electron-induced heterolytic dissociation Mn(CF<sub>3</sub>)(CO)<sub>5</sub> → Mn(CF<sub>3</sub>)(CO)<sub>4</sub>⁻ + CO⁺ in the gas phase by PBE0-D3(BJ)//ωB97X-D3(BJ) (remark: not checked against measurements) -> thermochemical threshold energy at 0 K 12.92 eV
beta-Ga<sub>2</sub>O<sub>3</sub> (C2/m), hydrogen-lithium pair (H<sub>i</sub>–Li<sub>Ga</sub>), charge +1, spin 1, on the Ga site with 4 O at a mean 1.84 Å, about Cs symmetry, nucleus: Ga with 4 O at 1.83 to 1.86 Å, 3.26 Å from the atom with the most spin, mean of 2 alike by HSE06 -> quadrupole coupling eQVzz/h of ⁶⁹Ga 17.7 MHz, field-gradient asymmetry η 0.82, net spin on the atom (in its Voronoi cell) -0.002 electrons, net s spin on the atom (in its PAW sphere) -0.001 electrons, net p spin on the atom (in its PAW sphere) -0.002 electrons, net d spin on the atom (in its PAW sphere) 0.001 electrons
gas-phase conversion of SiH(OCH<sub>3</sub>)<sub>3</sub> to SiH<sub>2</sub>(OCH<sub>3</sub>)<sub>2</sub> via protonolysis by H<sub>2</sub> with release of CH<sub>3</sub>OH by transition-state theory with Eckart tunneling on CCSD(T)//ωB97X-D3(BJ) (remark: the same calculation in ωB97M-V missed its lab check on rates) -> log10 of the rate constant in cm³ molecule⁻¹ s⁻¹ (100 °C, high-pressure limit) -44.2, log10 of the rate constant in cm³ molecule⁻¹ s⁻¹ (200 °C, high-pressure limit) -37.6, log10 of the rate constant in cm³ molecule⁻¹ s⁻¹ (300 °C, high-pressure limit) -33.2, log10 of the rate constant in cm³ molecule⁻¹ s⁻¹ (400 °C, high-pressure limit) -30.1
bare germanium (001) surface with a 2×1 reconstruction, band of the Si-C stretch of CH3 bonded to Si (mixed with the wag of SiH2 bonded to C and Ge; one mode per cell) at the reacting site after the step SiH3CH3(g) → SiH2CH3* + H* (at the two atoms of one dimer (bare Ge and bare Ge)), 2.6 nm² cell by rev-vdW-DF2 (remark: not checked against measurements; the product may have lower forms) -> infrared intensity (per cell, field normal to the surface) 13 km/mol
an adatom of Pd on free-standing monolayer 1T-HfSe2 by dielectric-dependent range-separated hybrid r²SCAN (remark: depends on the cell's size; such values missed their lab check) -> transition level above valence band (+2/+1) -0.06 eV, transition level below conduction band (+2/+1) 2.12 eV, transition level relative to the vacuum level (+2/+1) -6.56 eV, transition level above valence band (+1/0) -0.01 eV, transition level below conduction band (+1/0) 2.06 eV, transition level relative to the vacuum level (+1/0) -6.50 eV
distorted cubic TaN(100) without adsorbates, surface Ta atom (bonded to 5 N, and to C of the adsorbate; 0.4 Å below the adsorbate-free surface's top heavy atom; one of 2 alike) beside intact adsorbed W(CO)6, coverage 0.65 per nm² by RPBE ΔSCF on r²SCAN+rVV10 geometries (remark: its lab check passed, but had no case like this; the thin slab distorts; the surface is metastable, as it has a lower form; a lower magnetic state wasn't used; the slab is probably too thin, so it may be 0.4 eV off; its calibration, in a metal, may not carry over) -> core-level Ta 4f7/2 binding energy (from the Fermi level, calibrated to one measured line) 23.41 eV
interstitial O near the interface of amorphous HfO2 on amorphous In2O3, 5.0 Å into the amorphous In2O3 from interface 2, bonded to 2 In + 1 O at charge +2, bonded to 3 In at charge -2 by HISS (remark: one site in one model; includes a wider rearrangement of the stack; the defect moves or rebonds away from this site; not converged with the cell's size; the same calculation in HSE06 missed its lab check) -> effective correlation energy U (charge -1) -1.20 eV
a 3-atom Zn cluster on bare ZrN(100), lowest form found, unreacted with the surface by r²SCAN+rVV10 (remark: this method missed its lab check; the program warned about an electronic state) -> energy to detach one atom as an isolated adatom 0.29 eV
gas-phase conversion of Ti(OH)<sub>3</sub>Cl to Ti(OH)<sub>4</sub> via protonolysis by H<sub>2</sub>O with release of HCl by ωB97X-D3(BJ) -> Ti-Cl distance (reacting bond in the first reactant) 2.22 Å, Ti-Cl Mayer bond order (reacting bond in the first reactant) 1.00, Hirshfeld charge on the Ti in the first reactant 0.64 e, H-O distance (reacting bond in the second reactant) 0.96 Å, H-O Mayer bond order (reacting bond in the second reactant) 1.00
CoCp2 adsorbed on bare MgO(100), coverage 0.71 per nm², intact by ωB97M-V//r²SCAN+rVV10 (remark: not checked against measurements) -> adsorption energy (negative if bound) -0.60 eV
wurtzite GaN (P63mc), In on Ga's site next to Si on Ga's site, charge +1 by r²SCAN (remark: such values missed their lab check, which had only other elements) -> initial-state Ga 2p binding-energy shift from the perfect crystal (mean over 2 atoms 3.5 Å from the defect's centre) 0.51 eV, initial-state Ga 2p binding-energy shift from the perfect crystal (mean over 4 atoms 4.2 Å from the defect's centre) 0.51 eV, initial-state Ga 2p binding-energy shift from the perfect crystal (one atom 4.8 Å from the defect's centre) 0.46 eV
CH<sub>4</sub> adsorbed at a fluorinated α-Al<sub>2</sub>O<sub>3</sub>(0001) surface carrying 5.1 singly coordinated and 5.1 bridging F atoms per nm², coverage 0.73 per nm², intact by r²SCAN+rVV10 (remark: not checked against measurements) -> adsorption energy (negative if bound) -0.15 eV
gas-phase dissociative electron attachment e⁻ + Sc(NHMe)3 → Sc(NHMe)2⁻ + NHMe by CCSD(T)//ωB97X-D3(BJ) (remark: not checked against measurements) -> thermochemical threshold energy at 0 K 3.28 eV
amorphous indium gallium zinc oxide with an atomic ratio of In:Ga:Zn = 5:1:6, interstitial H (charge 0; as H on metal; nearest metals Ga at 1.8 Å, Zn at 2.6 Å, Zn at 2.7 Å, Ga at 2.7 Å and In at 3.1 Å) by HSE06 (remark: not checked against measurements; a learned potential made the glass) -> energy relative to the mean of the two neighbouring charge states (positive if this form is never stable, counting only the hydride at -1) 2.11 eV
amorphous indium gallium zinc oxide with an atomic ratio of In:Ga:Zn = 3:2:1, Ga atom (bonded to 5 O; to 4 O without the defect; 2.33 Å from the defect) at interstitial H (charge -1; as a hydroxyl; nearest metals Ga at 2.3 Å, Ga at 2.5 Å, In at 2.6 Å, In at 3.1 Å and In at 3.2 Å) by LAK on r²SCAN geometries (remark: such values missed their lab check; a learned potential made the glass; metals trap two of the electrons, and in HSE06 such forms are almost never as stable as charge +1; includes a lasting rearrangement of the glass) -> quadrupole coupling C_Q of ⁷¹Ga -11.3 MHz
Pd at the Σ11 (113)[1-10] symmetric tilt grain boundary of fcc Ir, one solute atom per 0.86 nm² by r²SCAN (remark: not checked against measurements) -> free-surface segregation energy from a substitutional site in bulk Ir (negative if bound) (solute at its most stable site on either fracture surface) -0.99 eV